Calculated properties

| Crystal | Symmetry | Method | Result |
|---|---|---|---|
| Cu3NbSe2S2 | Cmm2 | r2SCAN + spin-orbit coupling | intrinsic Seebeck coefficient along the a axis at 900 K 32 μV K⁻¹; Seebeck coefficient S_b of the undoped material at 900 K 165 μV K⁻¹; S_c (undoped, 900 K) 66 μV K⁻¹ |
| Bi2MgS4 | C2/m | r2SCAN + spin-orbit coupling | Seebeck coefficient S of the undoped material at 900 K -294 μV K⁻¹ |